Task: estimate the r2SCAN result for LiSc2Ga [Fm-3m].
Answer: formation energy from the elements -0.4 eV/atom

Q: What does r2SCAN, from the optical spectrum give for Zr2SeS2 [Immm]?
A: The plasma frequency of the Drude term is 4.54 eV.

Task: estimate the HSE06 result for kesterite Cu₂ZnSiTe₄.
Answer: formation energy from the elements -0.3 eV/atom

Q: What does r2SCAN give for monoclinic BaNdO(BO₃) [Pm, monoclinic]?
A: The static dielectric constant is 22.

Q: What does r2SCAN give for Bi2ThB2O8 [R-3m]?
A: The optical dielectric constant is 5.67.

Task: estimate the r2SCAN+rVV10 result for BaSnTeS [P4mm].
Answer: computed Kane energy EP of the lowest direct interband transition 1.91 eV

Q: What does r2SCAN give for NbGa3 [I4/mmm]?
A: The computed bandgap energy is 0.0 eV.

Q: What does r2SCAN give for the (21-30) surface of hexagonal CaTa₄O₁₁ [P6₃22, hexagonal]?
A: The surface energy is 1.3 J/m^2.